Computed values

monolayer Ga2SSe2 in the α-In2Se3 structure with atomic sequence Se–Ga–S–Ga–Se from bottom to top, uniform polarization reversal, lattice kept fixed, initial structure has the fourfold metal at the bottom and the sixfold at the top, s = all-atom arc length along the path
functional: r2SCAN+rVV10
remark: not checked against measurements
energy relative to the starting structure at path length s = 2.27 Å: 20.7 meV per 5-atom cell